DFT results

| Formula | Space group | Theory | G-modulus [GPa] | Elastic modulus [GPa] |
|---|---|---|---|---|
| CdAl4As4Se | Cm | r²SCAN+rVV10 | 37 | 94 |
| K2Hf2S5 | C2/m | r²SCAN+rVV10 | 22 | 56 |
| V5O9B | Cmc21 | r²SCAN+U | 43 | 118 |
| VPd | P4/mmm | PBEsol | 108 | 279 |